First-principles data

Q: What does DFT (r2SCAN) give for Au3GaSn2 (I4/mmm)?
A: The V/N is 22 Å^3/atom.

Q: What does r²SCAN+rVV10 give for Ca3AsBr2Cl (P4/mmm)?
A: The E above hull is 6 meV/atom, the crystal binding energy relative to isolated atoms is 4.14 eV/atom and the density ρ is 3.27 g/cc.

Q: What does r²SCAN+rVV10 shifted to the HSE06 gap give for NiP2S6 (C2)?
A: The refractive index (589 nm, nearly ⊥ bc plane) is 2.34, the refractive index along the b axis at 589 nm is 2.44 and the principal refractive index at 589 nm (axis inclined 4° to c) is 2.49.

Task: estimate the DFT (r2SCAN) result for Hf2Zn3Ga (Fmmm).
Answer: bulk modulus 126 GPa

Q: What does DFT (r2SCAN) give for MgNi2As (Cmcm)?
A: The L* value is 75, the a* is 7, the CIELAB yellow-blue coordinate b* is 6 and the CIE 1976 a,b chroma is 9.

Task: estimate the r²SCAN shifted to the HSE06 gap result for Sr2(AsO4)Br (Pbcm).
Answer: energy at which direct absorption first reaches 1 per micrometre 5.45 eV, calculated E_onset − E_g 0.27 eV, energy at which direct absorption first reaches 10 per micrometre 6.50 eV, absorption coefficient at 589 nm from direct transitions 0.00 per μm and limiting efficiency of a 0.5-micrometre-thick solar cell based on the direct absorption spectrum 0.0 %

Task: estimate the DFT (r2SCAN) result for Mg5ZnGa (P4/mmm).
Answer: wavelength of the reflectance dip 520 nm and R_min at the reflectivity dip 77 %

Q: What does DFT (r2SCAN) give for YAg3Zn (P21/m)?
A: The ε_2^inter(3 eV) is 5.5 and the ε_2^inter(5 eV) is 6.5.

Q: What does DFT (r2SCAN) give for Hf5In3 (P4/mmm)?
A: The L* value is 78, the a* is -1, the CIELAB yellow-blue coordinate b* is 4 and the CIE 1976 a,b chroma is 4.

Q: What does DFT (r2SCAN) give for Ba5Mg4In (P4/mmm) (remark: metallic, and in good metals electrons carry most of the heat)?
A: The Pugh ratio (K/G) is 1.56, the longitudinal wave speed c_L is 3.04 km s⁻¹, the S-wave velocity V_S is 1.79 km s⁻¹, the average sound velocity is 1.98 km s⁻¹, the Debye temperature is 170 K and the κ_ph,min is 0.31 W/m·K.

Q: What does DFT (r2SCAN) give for SrMo2Ge2C (P4/mmm)?
A: The V/N is 17 Å^3/atom.

Task: estimate the GW (G₀W₀@r²SCAN) result for NiSnF6 (R-3).
Answer: calculated fundamental gap including spin–orbit effects 6.16 eV, quasiparticle residue at the top of the valence band 0.74 and Z factor at the conduction band edge 0.86